| Crystal | Method | Remark | Result |
|---|---|---|---|
| one Cl$_{2}$ molecule on unsupported monolayer h-BN containing a four-vacancy cluster (one N site and its three first neighbors) with substitutional O at its 6 edge sites | RPBE-D3(0) on r2SCAN+rVV10 geometries | r2SCAN+rVV10 missed its lab check on the few such cases measured; partly strain, at r2SCAN+rVV10's lattice constant | permeation TS energy (gas-phase reference) 1.90 eV; translocation barrier measured from the physisorption minimum 2.11 eV; ΔE‡ (in-pore well → highest point of the path through) 0.27 eV |
| one H2O molecule on free-standing graphene with a six-atom hole (one ring) whose 6 rim atoms are replaced by N | HSE06-D3(BJ) on r2SCAN+rVV10 geometries | r2SCAN+rVV10 missed its lab check on the few such cases measured; partly strain, at r2SCAN+rVV10's lattice constant; only a gas that has settled in a well meets a barrier | permeation TS energy (gas-phase reference) -0.050 eV |